[DD-PBE0 on HSE06 geometries] monoclinic ZrO2 (P21/c), Al on Zr's site next to N on O's site, charge +3, spin 1/2, on the O site with 3 Zr at a mean 2.09 Å, about C1 symmetry, nucleus: Zr with 7 O at 2.07 to 2.31 Å, 3.23 Å from the atom with the most spin (remark: the isotropic part is numerically unsure by about 3 MHz; the isotropic part lacks core polarization): a_iso(⁹¹Zr) = -19.9 MHz